Computed values

1. [SiF4(OH)2]²⁻(aq) + HF(aq) ⇌ [SiF5(OH)]²⁻(aq) + H2O: PBE0-D3(BJ)/SMD//B3LYP-D4 with no outer waters (remark: not checked against measurements, and ωB97M-V/SMD's mean absolute error on binding constants is 8.1 log units) log_10 K (25 °C) 11.7
2. reaction [SiO(OH)3]⁻ + C6H6O2 ⇌ [Si(C6H4O2)(OH)3]⁻ + H2O in aqueous solution, ligand, in any protonation state: catecholate: PBE0-D3(BJ)/SMD//B3LYP-D4 with no outer waters (remark: not checked against measurements, and ωB97M-V/SMD's mean absolute error on binding constants is 8.1 log units) log_10 K (25 °C) 6.0
3. H4SiO4 binding to [TiO(H2O)5]²⁺ in water (giving [Ti(H3SiO4)(OH)(H2O)4]²⁺ + H2O), ligand, in any protonation state: silicate: PBE0-D3(BJ)/SMD//B3LYP-D4 with 12 explicit outer waters (remark: not checked against measurements, and ωB97M-V/SMD's mean absolute error on binding constants is 1.8 log units) log_10 K (25 °C) 2.7
4. the aqueous equilibrium [WO(O2)2(OH)(H2O)]⁻ + H2O2 ⇌ [WO(HO2)(O2)2(H2O)]⁻ + H2O, ligand, in any protonation state: peroxide: r2SCAN-D4/SMD//B3LYP-D4 with 12 explicit outer waters (remark: not checked against measurements, and ωB97M-V/SMD's mean absolute error on binding constants is 1.8 log units) log_10 K (25 °C) -1.0
5. reaction [Hf(OH)4(H2O)2] + H3PO4 ⇌ [Hf(HPO4)(OH)2(H2O)3] + H2O in aqueous solution, ligand, in any protonation state: phosphate: ωB97M-V/SMD//B3LYP-D4 with 12 explicit outer waters plus a DLPNO-CCSD(T) correction found without them (remark: not checked against measurements, and ωB97M-V/SMD's mean absolute error on binding constants is 1.8 log units) log_10 K (25 °C) 9.7
6. aqueous equilibrium [TiO(OH)4]²⁻ + Cl⁻ + H⁺ ⇌ [TiO2Cl(OH)]²⁻ + 2 H2O: ωB97M-V/SMD//B3LYP-D4 with 12 explicit outer waters plus a DLPNO-CCSD(T) correction found without them (remark: not checked against measurements, and ωB97M-V/SMD's mean absolute error on binding constants is 1.8 log units) log_10 K (25 °C) 3.3
7. [SiO2(OH)2]²⁻(aq) + C2H4O2(aq) ⇌ [SiO2(C2H3O2)(OH)]²⁻(aq) + H2O, ligand, in any protonation state: acetate: ωB97M-V/SMD//B3LYP-D4 with no outer waters (remark: not checked against measurements, and ωB97M-V/SMD's mean absolute error on binding constants is 8.1 log units) log_10 K (25 °C) 0.1, ΔrG⦵(25 °C) -0.7 kJ/mol
8. the aqueous equilibrium [NbF4(OH)(H2O)] + HF ⇌ [NbF5(H2O)2]: ωB97M-V/C-PCM//B3LYP-D4 with no outer waters (remark: not checked against measurements, and ωB97M-V/SMD's mean absolute error on binding constants is 8.1 log units) log_10 K (25 °C) 1.7
9. association equilibrium [MoO4]²⁻ + C2H4O2 ⇄ [MoO3(C2H3O2)(OH)]²⁻ in aqueous medium, ligand, in any protonation state: acetate: PBE0-D3(BJ)/SMD//B3LYP-D4 with 12 explicit outer waters (remark: not checked against measurements, and ωB97M-V/SMD's mean absolute error on binding constants is 1.8 log units; a species often fell apart among outer waters) log_10 K (25 °C) -3.8
10. the aqueous equilibrium [NbO(OH)4(H2O)]⁻ + C4H6O6 ⇌ [NbO(C4H4O6)(OH)2]⁻ + 3 H2O, ligand, in any protonation state: L-tartrate: ωB97M-V/SMD//B3LYP-D4 with 12 explicit outer waters (remark: not checked against measurements, and ωB97M-V/SMD's mean absolute error on binding constants is 1.8 log units) log_10 K (25 °C) 8.8, ΔrG⦵(25 °C) -50.1 kJ/mol
11. the aqueous equilibrium [VO2(OH)2]⁻ + C2H2O4 ⇌ [VO2(C2O4)(H2O)]⁻ + H2O, ligand, in any protonation state: oxalate: DLPNO-CCSD(T)/CBS//B3LYP-D4 plus ωB97M-V/SMD solvation with no outer waters (remark: not checked against measurements, and ωB97M-V/SMD's mean absolute error on binding constants is 8.1 log units; a large T1 diagnostic) log_10 K (25 °C) 10.0
12. association equilibrium [SiO2(OH)2]²⁻ + C2H2O4 ⇄ [Si(C2O4)(OH)4]²⁻ in aqueous medium, ligand, in any protonation state: oxalate: ωB97M-V/SMD//B3LYP-D4 with 12 explicit outer waters (remark: not checked against measurements, and ωB97M-V/SMD's mean absolute error on binding constants is 1.8 log units) log_10 K (25 °C) 9.5, ΔrG⦵(25 °C) -54.1 kJ/mol
13. reaction [Hf(OH)4(H2O)2] + C3H4O4 ⇌ [Hf(C3H2O4)(OH)2(H2O)3] + H2O in aqueous solution, ligand, in any protonation state: malonate: ωB97M-V/C-PCM//B3LYP-D4 with no outer waters (remark: not checked against measurements, and ωB97M-V/SMD's mean absolute error on binding constants is 8.1 log units) log_10 K (25 °C) 8.0
14. the aqueous equilibrium [SiO(OH)3]⁻ + HF ⇌ [SiF(OH)4]⁻: r2SCAN-D4/SMD//B3LYP-D4 with 12 explicit outer waters (remark: not checked against measurements, and ωB97M-V/SMD's mean absolute error on binding constants is 1.8 log units) log_10 K (25 °C) 0.9
15. reaction [TaO(OH)3(H2O)2] + HF ⇌ [TaF(OH)4(H2O)] + H2O in aqueous solution: r2SCAN-D4/SMD//B3LYP-D4 with no outer waters (remark: not checked against measurements, and ωB97M-V/SMD's mean absolute error on binding constants is 8.1 log units) log_10 K (25 °C) 11.5
16. ligand substitution in aqueous medium ([Sn(OH)4(H2O)2] + C2H5NO2 ⇄ [Sn(C2H4NO2)(OH)3(H2O)] + 2 H2O), ligand, in any protonation state: glycinate: ωB97M-V/SMD//B3LYP-D4 with 12 explicit outer waters (remark: not checked against measurements, and ωB97M-V/SMD's mean absolute error on binding constants is 1.8 log units) log_10 K (25 °C) 4.0, ΔrG⦵(25 °C) -22.7 kJ/mol
17. ligand substitution in aqueous medium ([Ti(OH)4(H2O)2] + C5H8O2 ⇄ [Ti(C5H7O2)(OH)3(H2O)] + 2 H2O), ligand, in any protonation state: acetylacetonate: DLPNO-CCSD(T)/CBS//B3LYP-D4 plus ωB97M-V/SMD solvation with no outer waters (remark: not checked against measurements, and ωB97M-V/SMD's mean absolute error on binding constants is 8.1 log units) log_10 K (25 °C) 8.1
18. ligand substitution in aqueous medium ([TaO(OH)3(H2O)2] + C2H4O3 ⇄ [Ta(C2H2O3)(OH)3(H2O)] + 2 H2O), ligand, in any protonation state: glycolate: LC-ωPBE-D3(BJ)/SMD//B3LYP-D4 with no outer waters (remark: not checked against measurements, and ωB97M-V/SMD's mean absolute error on binding constants is 8.1 log units) log_10 K (25 °C) 11.2
19. reaction of [NbO(OH)4(H2O)]⁻ with Cl⁻ and H⁺ in water to give [NbOCl(OH)3(H2O)]⁻ and H2O: r2SCAN-D4/SMD//B3LYP-D4 with 12 explicit outer waters (remark: not checked against measurements, and ωB97M-V/SMD's mean absolute error on binding constants is 1.8 log units) log_10 K (25 °C) 1.8
20. reaction [MoO2(OH)2(H2O)] + C4H6O5 ⇌ [MoO2(C4H4O5)(H2O)2] + H2O in aqueous solution, ligand, in any protonation state: L-malate: PBE0-D3(BJ)/SMD//B3LYP-D4 with 12 explicit outer waters (remark: not checked against measurements, and ωB97M-V/SMD's mean absolute error on binding constants is 1.8 log units) log_10 K (25 °C) 4.1
21. [WO4]²⁻(aq) + H2O2(aq) ⇌ [WO3(O2)]²⁻(aq) + H2O, ligand, in any protonation state: peroxide: ωB97M-V/SMD//B3LYP-D4 with no outer waters (remark: not checked against measurements, and ωB97M-V/SMD's mean absolute error on binding constants is 8.1 log units) log_10 K (25 °C) 2.8, ΔrG⦵(25 °C) -16.2 kJ/mol
22. [Sn(OH)6]²⁻(aq) + H2O2(aq) ⇌ [Sn(HO2)(OH)5]²⁻(aq) + H2O, ligand, in any protonation state: peroxide: PBE0-D3(BJ)/SMD//B3LYP-D4 with 12 explicit outer waters (remark: not checked against measurements, and ωB97M-V/SMD's mean absolute error on binding constants is 1.8 log units) log_10 K (25 °C) 2.8
23. [Sn(OH)6]²⁻(aq) + HF(aq) ⇌ [SnF(OH)5]²⁻(aq) + H2O: r2SCAN-D4/SMD//B3LYP-D4 with 12 explicit outer waters (remark: not checked against measurements, and ωB97M-V/SMD's mean absolute error on binding constants is 1.8 log units) log_10 K (25 °C) 5.7
24. formation of [RuOF3(OH)(H2O)] from [RuO2F2(H2O)] and HF in aqueous solution: PBE0-D3(BJ)/SMD//B3LYP-D4 with no outer waters (remark: not checked against measurements, and ωB97M-V/SMD's mean absolute error on binding constants is 8.1 log units) log_10 K (25 °C) -9.2